A neutral selenium vacancy in CuPdAsSe2 (space group P2_1/c, no. 14) (selenium-rich environment) was studied in r²SCAN, where its energy of formation equals 1.03 eV. Sc4Bi3Se (space group R-3m) was studied in r²SCAN, where its G equals 40 GPa and its Young modulus equals 100 GPa. Within r2SCAN+rVV10, Zr3Bi2Te (space group P63/mmc) is found to have a bulk elastic modulus of 74 GPa. Within HSE06, on the structure from r2SCAN, of the electrons alone, at long wavelengths, Gd3FeO6 (space group Cmc2_1, no. 36) is found to have a birefringence of 0.045 and a refraction index of 2.017. CsAgZrTe3 (space group Cmcm) was studied in r2SCAN+rVV10, where its mass per unit volume equals 5.95 g/cm3, its decomposition energy ΔEd (compound minus competing phases) equals 29 meV atom⁻¹ and its E_coh per atom equals 3.83 eV/atom. A neutral Br vacancy in Hg19As10Br18 (space group P-1) (Br-rich) was studied in r2SCAN+rVV10, where its energy of formation equals 1.74 eV. Within a hydrogen-like model (on r2SCAN+rVV10's band mass), a gold interstitial defect in PbSnTe2 (space group P4/mmm, no. 123) (remark: a hydrogen-like estimate) is found to have a donor level below the CBM of 0.00 eV and a distance of the deepest charge transition level from the closer band edge of 0.00 eV. Within GGA-PBEsol, W7Mo (space group R-3m, no. 166) is found to have a bulk elastic modulus of 318 GPa. Within r²SCAN, a (1 1 0)-oriented surface of NaGeTaO5 (space group C2/c, no. 15) is found to have a surface energy γ of 1.05 J/m^2. BiICl2 (space group C2/m, no. 12) was studied in r2SCAN+rVV10 (on a learned potential's structures, which DFT didn't relax again where its forces were small, with any size correction from that potential's own relaxations), where its activation energy for chlorine migration by the vacancy mechanism along the most favourable path equals 0.24 eV. La3B2N5 (space group P2_1/c, no. 14) was studied in DD-r2SCANH with spin-orbit coupling, where its calculated VBM–CBM gap equals 2.29 eV. YAsS (space group Pnma) was studied in r2SCANh, where its average volume per atom equals 20.8 A^3/atom.